DFT results

B3LYP-D4/C-PCM with no outer waters predicts that [MoO₂(C₂H₃O₂)(C₂H₄O₂)(OH)(H₂O)] dissolved in water (distorted octahedral, singlet, ligand bound by 2 carboxyl O, protonated at carboxyl O; ligand, in any protonation state: acetate) has a shortest bond length from Mo to the ligand's carboxyl O of 2.007 Å, a longest bond length from Mo to the ligand's carboxyl O of 2.347 Å, a bond length from Mo to oxo of 1.695 Å, a bond length from Mo to hydroxide of 1.953 Å and a bond length from Mo to water of 2.336 Å.